First-principles data

Task: estimate the DFT-r2SCAN result for cubic Al₃Ti (for T = 600 K) (remark: metallic, and in good metals electrons carry most of the heat; by r2SCAN, their part is 68 W/(m K) at 300 K; the lattice part leaves out scattering by electrons, so may be too high).
Answer: lattice thermal conductivity (k_L) 13 W m⁻¹ K⁻¹, κ_lat without phonon-isotope scattering 13 W m⁻¹ K⁻¹, lattice thermal conductivity at a grain size of 100 nm 11 W m⁻¹ K⁻¹, lattice heat diffusivity 4.9 mm²/s, isochoric heat capacity per unit volume 2.59 MJ/(m³ K) and anharmonic phonon linewidth as a percentage of phonon frequency (weighted by heat capacity) 0.92